Simulation summary

ωB97X-D3(BJ) run on the reactant complex of the gas-phase ligand exchange TiHF3 + AlH3 → TiH2F2 + AlH2F, singlet finished: d(Ti–F) for the bond broken by the reaction = 1.74 Å, Ti-F Mayer bond order (bond broken by the reaction) = 1.02, d(Al–H) for the bond broken by the reaction = 1.73 Å, Al-H Mayer bond order (bond broken by the reaction) = 0.43, distance between the Ti and H atoms that become bonded in the reaction = 1.82 Å, bond order (Mayer) of the Ti–H bond formed on going from reactants to products = 0.51
DFT-HSE06 run on GaP, (Si_Ga + V_Ga) complex, charge +1, spin 3/2, about Cs symmetry, nucleus: P with 4 Ga at 2.36 to 2.37 Å, 3.79 Å from the atom with the most spin, mean of 2 alike (remark: the ground state is unsure) finished: net spin within the atom's Voronoi cell = 0.047 electrons, N_s↑ − N_s↓ in the atom's PAW sphere = 0.002 electrons, local p-channel spin population (PAW-sphere projection) = 0.029 electrons
RPBE//rev-vdW-DF2 run on adsorbed CF3C(O)O on Ir(100) (remark: the same calculation in rev-vdW-DF2 missed its lab check) finished: ΔE_f [H2O(g)/CH4(g)/HF(g)/H2(g) reference] = 5.05 eV
r2SCAN on HSE06 geometries run on 4H-SiC [P63mc], interstitial Mo, 4H polytype, charge +3, spin 3/2, about C3v symmetry, nucleus: C with 4 Si at 1.88 to 2.06 Å and 1 Mo at 2.11 Å, 2.11 Å from the atom with the most spin, mean of 3 alike (remark: the ground state is unsure; in a test radical the isotropic part was over 25% off the all-electron value) finished: isotropic HFCC for ¹³C = 7.59 MHz, dipolar part of the ¹³C hyperfine interaction, (A∥ − A_iso)/2 = -3.14 MHz
DFT-PBEsol run on ZrSi2 [Cmcm], C49 structure, axes c < a < b, in shear on (100) along [001], other stresses relaxed finished: true (Cauchy) shear stress when sheared by 1.4% = 1.90 GPa, true (Cauchy) shear stress when sheared by 3.5% = 4.71 GPa, true (Cauchy) shear stress when sheared by 7% = 9.10 GPa, true (Cauchy) shear stress when sheared by 10.5% = 12.9 GPa
DFT-HSE06 run on monoclinic HfO2 [P21/c], In on Hf's site next to interstitial H, net spin 1 μB at charge -1 and 0 μB at charge -2, in a metastable form at charge -1 (remark: one charge is never the lowest (negative U); the pair isn't bound at some charges; the host also self-traps holes; such energies were too low in their lab check) finished: vertical transition energy for radiative hole capture, initial charge state -2 = 1.23 eV, vertical optical transition energy for hole ionization at q = -1 = 5.11 eV
harmonic transition-state theory on rev-vdW-DF2 run on the reaction CH2NC* → CH2* + CN* on Si-terminated Mo5Si3(110) (remark: this method missed its lab check on barriers) finished: 200 °C forward rate constant, log10(k/s⁻¹) = 0.2, 300 °C forward rate constant, log10(k/s⁻¹) = 2.3, 400 °C forward rate constant, log10(k/s⁻¹) = 3.8, log10 of the reverse rate constant in s⁻¹ at 300 °C, per site at unit coverages = -1.4
B3LYP-D4/C-PCM run on second transition state (TS2) on the pathway in which OH⁻ attacks Si(OH)3-OSi(OSiH3)3 (a cluster representing SiO2) in water and breaks its Si–O bond, 3 further explicit waters, etchant at 1 mol/L, associative path; at this point: Si-O breaks finished: Si–O distance to the leaving group = 2.254 Å, imaginary frequency magnitude = 167 cm⁻¹
DFT-r2SCAN run on TiAl [P4/mmm], free-standing 1.01 nm diameter [100] nanowire, indices of the four-atom cell, 20 atoms per repeat, as Al10Ti10 (remark: magnetic here, unlike the bulk, perhaps spuriously) finished: g(E_F), electronic density of states per atom at the Fermi level = 0.553 states/(eV atom)
r2SCAN+rVV10 run on isolated Al2O3(010) slab of 9 cation layers built from the θ phase (C2/m), indexed on a 11.8 × 2.9 × 5.6 Å cell, bare (remark: not checked against measurements) finished: surface formation energy (mean of both faces) = 2.1 J/m^2, ΔE vs. bulk α (corundum, R-3c) = 553.8 meV per cation
PBE0-D3(BJ)/SMD//B3LYP-D4 run on silicon nitride wet-etch step in which aqueous HF with H3PO4 breaks the Si-N bond of the model cluster Si(NH2)(OH)2-NH2, 3 further explicit waters, etchant at 1 mol/L, its parts already together, associative path (remark: this method missed its lab check; ωB97M-V's Si-N barriers are far below those from measured etch rates) finished: Gibbs free energy barrier at 25 °C (largest rise from the reactants or any preceding minimum) = 59.8 kJ/mol, log10(k_Eyring/s⁻¹) per bond at 25 °C with 1 mol/L pre-associated etchant = 2.3
transition-state theory on PBEsol with r2SCAN+rVV10's prefactor run on a single Al adatom at a B step (with a triangular microfacet), with Ag in every second site of its edge, of Al(111) (remark: the same calculation in r2SCAN+rVV10 missed its lab check on barriers; the adatom is metastable, as it's lower once it enters or rearranges the surface; the added element's arrangement is assumed) finished: hopping rate per path along the step edge, at its foot, at 25 °C = 730000 s⁻¹, hopping rate per path along the step edge, at its foot, at 100 °C = 1.6e+07 s⁻¹, hopping rate per path along the step edge, at its foot, at 250 °C = 5.6e+08 s⁻¹, hopping rate per path along the step edge, at its foot, at 400 °C = 4e+09 s⁻¹
DFT-HSE06 run on β-Si3N4 [P6_3/m], point defect Rh_Si, charge -2, spin 3/2, about Cs symmetry, nucleus: Rh with 4 N at 2.00 to 2.07 Å, part of the defect and with the most spin (remark: transition-metal guests' couplings missed their lab check; the orbital term is left out, and may be large) finished: smallest-magnitude eigenvalue of the ¹⁰³Rh hyperfine tensor A = 30.3 MHz, principal component of the ¹⁰³Rh A tensor intermediate in absolute value = 39.5 MHz, ¹⁰³Rh principal hyperfine coupling of largest magnitude = 47.1 MHz, core-polarisation contribution to the isotropic ¹⁰³Rh hyperfine constant = 13.0 MHz
optB88-vdW//rev-vdW-DF2 run on Si3H8(a) → SiH3SiHSiH3(a) + H(a) on Ti5Si3(0001)-Si/Ti (remark: the same calculation in rev-vdW-DF2 missed its lab check; the program warned about an electronic state; it probably has a faster way to split) finished: reaction barrier measured from the adsorbed reactant = 0.26 eV, saddle-point energy with respect to the gaseous reactant = -2.27 eV
DFT-r2SCAN run on Mo [Im-3m], Ti-P pair (Ti on Mo's site and P on Mo's site), 108-site supercell, 5.22 Å apart, on lattice sites 5.23 Å apart, sharing no host neighbours finished: minimum P-Mo distance = 2.72 Å, P off-site displacement = 0.01 Å
DFT-PBEsol run on α-cristobalite SiO2(101) surface with 4.9 single silanol groups per nm², band of the torsion of OH bonded to Si (mixed with the skeletal bend at C bonded to three C and Ru; one mode per cell) at the reacting site after the step O-H* + Ru(EtCp)(dmpd) → O-Ru(dmpd)* + EtCpH (dmpd = 2,4-dimethylpentadienyl), 1.6 nm² cell (remark: not checked against measurements; the product may have lower forms; less sure, as it couples to atoms that were held) finished: out-of-plane IR intensity per cell = 9.8 km/mol